Computed values

Task: estimate the r²SCAN+rVV10 on rescaled PBEsol geometries result for the ledge along [1$\bar{1}$0] on the (110)-oriented surface of wolfram [Im$\bar{3}$m, no. 229] (one atomic layer in height, derived from (7 7 $\bar{2}$) without reconstruction, steps separated by terraces of width 11.1 Å) (remark: this method missed its lab check).
Answer: step formation energy E$_{step}$ per unit cell along the step 1100 meV and step line energy 245.5 meV/Å